EAM (force field) predicts that Cu4Ni in I4/mmm has a K0 of 133 GPa.